Simulation summary

r²SCAN+rVV10 gives a free-standing (001) slab of tetragonal (P42/nmc) ZrO2 with 3 cation layers (Miller indices referred to a 3.6 × 3.6 × 5.2 Å cell, clean surface) (remark: not checked against measurements) a mean bond length of O bound to 2 cations (at the surface) of 2.02 Å, a mean Bader charge of O bound to 2 cations (at the surface) of -1.27 e, a mean bond length of O bound to 4 cations (at the surface) of 2.26 Å and a mean Bader charge of O bound to 4 cations (at the surface) of -1.34 e.
ωB97M-V/SMD//B3LYP-D4 with no outer waters predicts that the aqueous conversion of [BiCl4(H2O)2]⁻ (octahedral, singlet) to [BiCl4(H2O)]⁻ (square pyramidal, singlet) (water in the balanced reaction taken as liquid) (remark: not checked against measurements) has a standard Gibbs energy change at 25 °C of -7.2 kJ/mol.
CCSD(T)//PBE0-D3(BJ) gives the gas-phase reaction AlMeCl2(NH3) → AlMeCl2 + NH3 a bond dissociation enthalpy at 298 K of 131.9 kJ/mol.
hybrid DFT (HSE06) predicts that wurtzite AlN with Ga on 8.33% of the cation sites and Y on 8.33% of the cation sites (stress-free, one quasi-random Al40Ga4Y4N48 cell) has a longitudinal sound speed along c at open circuit of 9.78 km/s.